We ran r2SCAN with HSE06 band edges on a substitutional silver impurity at the yttrium site (Ag(Y)) in YAG (yttrium aluminum garnet) (remark: such peaks were too low in GaN) and found that its emission peak if radiative (electron capture at charge -1) is 2.07 eV. We ran r2SCAN with HSE06 band edges on a substitutional ruthenium impurity at the magnesium site (Ru(Mg)) in ordered Mg0.125Zn0.875Se (space group F-43m) (an ordered alloy) (remark: such peaks were too low in GaN) and found that its emission peak if radiative (electron capture at charge +2) is 1.54 eV. We ran r2SCAN with HSE06 band edges on a substitutional palladium impurity at the magnesium site (Pd(Mg)) in normal spinel magnesium aluminum oxide (remark: such peaks were too low in GaN) and found that its emission peak if radiative (hole capture at charge -1) is 3.31 eV. When a substitutional potassium impurity at the niobium site (K(Nb)) in B-niobia (space group C2/c) is calculated with r2SCAN with HSE06 band edges (remark: such peaks were too low in GaN), the emission peak if radiative (electron capture at charge -1) is 1.02 eV. We ran r2SCAN with HSE06 band edges on a substitutional phosphorus impurity at the yttrium site (P(Y)) in rhombohedral yttrium oxide fluoride (space group R-3m) (remark: such peaks were too low in GaN) and found that its emission peak if radiative (hole capture at charge -2) is 3.69 eV. We ran r2SCAN with HSE06 band edges on a substitutional chromium impurity at the zinc site (Cr(Zn)) in ordered Mg0.5Zn0.5O (space group Pmc2_1) (an ordered alloy) (remark: an unsure finite-size correction; such peaks were too low in GaN; this method missed its lab check on levels) and found that its emission peak if radiative (hole capture at charge +1) is 0.76 eV. We ran r2SCAN+rVV10 with HSE06 band edges + a polaron self-interaction correction on potassium replacing zinc in Mg1 Se2 Zn1 (space group P-4m2, No. 115) (ordered alloy) (remark: such peaks were too low in GaN; this method missed its lab check on levels) and found that its emission peak if radiative (electron capture at charge 0) is 1.62 eV. When a substitutional iridium impurity at the gallium site (Ir(Ga)) in CuAu-I Ga0.5Al0.5As (an ordered alloy) is calculated with r2SCAN with HSE06 band edges (remark: such peaks were too low in GaN), the emission peak if radiative (hole capture at charge -1) is 0.95 eV.